First-principles data

compound & space group & system & measured & theory & remark & effective mass of electrons [m0] \\
\hline
Sr2ZnH6 & #164 & - & - & GGA-PBEsol & - & 0.35 \\
wurtzite BP & #186 & - & BP (zincblende, F-43m): electron mass 0.67 m_e (300 K) & DFT-LDA & - & 0.34 \\
K2Li2HfS4 & #12 & lattice fixed to that of K2Li2HfSe4 & - & GGA-PBEsol & doubtful & 0.57 \\
AgInSe2 & #84 & -0.5% uniaxial strain parallel to [100] & - & HSE & - & 0.42 \\
C6H4ClN3 & #2 & - & - & r2SCAN+rVV10 & doubtful & 3.59 \\
PdS2Br6 & #2 & - & - & optB88-vdW & doubtful & 0.62 \\
GaBr2I & C2/m & at 2 GPa & - & r²SCAN & - & 0.55 \\
Ge4RuP4 & #1 & -2.25% strain along [100], no Poisson relaxation & - & MS2 & - & 0.26 \\
CaAgTeF & #129 & +1% strain along [001], no Poisson relaxation & - & GGA-PBEsol & - & 0.21 \\
GaSeBr7 & #7 & +2% strain along [100], no Poisson relaxation & - & r2SCAN+D3(BJ) & - & 1.92 \\
K2PdHg2Cl8 & C2/m & - & - & HSE & doubtful & 1.44 \\
MgHgTe2 & #31 & +1.5% strain along [010], no Poisson relaxation & - & rSCAN & - & 0.10 \\
Hg2SnSiP4 & #82 & - & - & WC & - & 0.04 \\
BaPb2Te3 & #164 & - & - & r²SCAN & - & 0.21 \\
AgNa2VSe4 & #121 & - & - & DFT-LDA & - & 1.10 \\
Y2S2Te & #139 & - & - & r2SCAN+SOC & - & 0.28 \\
C22H8NiO6S12 & #14 & - & - & rev-vdW-DF2 & doubtful: the result may have an error that comes from the set-up or the analysis & 2.17 \\
Ge2TiSiO8 & #47 & - & - & TPSS & - & 0.88 \\
K3Li2Nb5O15 & #127 & - & - & r²SCAN & - & 0.54 \\
Ba2SrTa2O8 & #166 & - & - & SOGGA & - & 0.42 \\
C4H8N10O8 & #2 & external pressure of 6 GPa & - & TASK & doubtful & 4.09 \\
Rb2K2AuBr2Cl & #10 & - & - & vdW-DF3-opt2 & - & 0.71 \\
SrPb2SnTe3S & Pm & -2% uniaxial strain along [100] & - & HSE & - & 0.31 \\
Be2Zn3S3Te2 & R3m & - & - & r²SCAN & - & 0.24 \\
Ga3Al5PAs7 & #6 & +1.6% uniaxial strain parallel to [001] & - & GGA-PBEsol & - & 0.12 \\
Au2CdSiSe3Te & #8 & - & - & LMBJ & - & 0.15 \\
Na2Mg2AsP & P-4m2 & - & - & r²SCAN & - & 0.16 \\
SiO2 & #19 & under biaxial strain of -1% in the (010) plane & SiO2 (amorphous): electron mass 0.5 m_e (film, tunnelling effective mass, thermally grown thin oxide, Fowler-Nordheim tunnelling) & GGA-PBEsol & - & 0.54 \\
MgNa2SnSe4 & #82 & - & - & PBEsol+SOC & - & 0.24 \\
AgGeSeF & #129 & - & - & optB88-vdW & - & 0.64 \\
NaSnCl3 & #6 & - & - & SOGGA & - & 0.79 \\
Ga2B2N3As & #44 & - & - & r²SCAN & doubtful & 0.82 \\